Computed values

gaseous B2Cl4⁺, doublet, cation of: diboron tetrachloride by ωB97X-D3(BJ) → Hirshfeld charge on each Cl atom 0.16 e, Hirshfeld charge on each B atom 0.18 e, Hirshfeld spin population on each Cl atom 0.14, Hirshfeld spin population on each B atom 0.22